Compound & Space group & Case & Functional & Result \\
\hline
BaNiO2 & Cmcm & (100) surface, 8.4 Å film & r2SCAN & mean nearest-neighbour distance 2.031 Å; film thickness (nucleus to nucleus) 7.873 Å; minimum interatomic distance 1.806 Å \\
Sc$_{4}$IrNi$_{2}$(0001) slab & R$\bar{3}$m & 14.4 Å thin film & r2SCAN & mean nearest-neighbour distance 2.678 Å; film thickness (nucleus to nucleus) 12.65 Å; minimum interatomic distance 2.650 Å \\
Nb$_{3}$B$_{4}$(010) slab & Immm & 6.6 Å thin film & r2SCAN & mean nearest-neighbour distance 2.027 Å; film thickness (nucleus to nucleus) 4.912 Å; minimum interatomic distance 1.751 Å \\
xenotime-type HoAsO$_{4}$(110) slab & - & 7.5 Å thin film & PBEsol & mean nearest-neighbour distance 1.795 Å; film thickness (nucleus to nucleus) 6.913 Å; minimum interatomic distance 1.694 Å \\
HfZrSnS6 & R3 & sheet, 2 layers & HSE06+D3 & mean nearest-neighbour distance 2.548 Å; vertical height h between the lowest and highest atoms 9.024 Å; avg. interlayer spacing 6.128 Å \\
O3-type NaTiS$_{2}$(11$\bar{2}$0) slab & - & 3.5 Å thin film & r2SCAN & mean nearest-neighbour distance 2.466 Å; film thickness (nucleus to nucleus) 2.212 Å; minimum interatomic distance 2.332 Å \\
Pb4SnSe4Te & R-3m & (11-20) surface, 6.5 Å film & r2SCAN & mean nearest-neighbour distance 2.834 Å; film thickness (nucleus to nucleus) 4.468 Å; minimum interatomic distance 2.658 Å \\
NiTaO$_{4}$(110) slab & I4$_{1}$md & 4.6 Å thin film & HSE06 & mean nearest-neighbour distance 1.864 Å; film thickness (nucleus to nucleus) 4.261 Å; minimum interatomic distance 1.849 Å \\
HfTaS3Se & Pm & sheet, 1 layer & r2SCAN+D3(BJ) & mean nearest-neighbour distance 2.504 Å; vertical height h between the lowest and highest atoms 3.114 Å; unit cell dimension a 3.515 Å; lattice constant b 6.118 Å \\
CaRu2CP & Cmcm & (100) surface, 5.7 Å film & r2SCAN & mean nearest-neighbour distance 2.096 Å; film thickness (nucleus to nucleus) 3.925 Å; minimum interatomic distance 1.815 Å \\
Cu$_{2}$InSn(100) slab & Pmmn & 4.1 Å thin film & r2SCAN & mean nearest-neighbour distance 2.587 Å; film thickness (nucleus to nucleus) 2.247 Å; minimum interatomic distance 2.510 Å \\
Mg$_{2}$Rh$_{2}$Si(100) slab & P4/mbm & 12.1 Å thin film & r2SCAN & mean nearest-neighbour distance 2.439 Å; film thickness (nucleus to nucleus) 10.97 Å; minimum interatomic distance 2.202 Å \\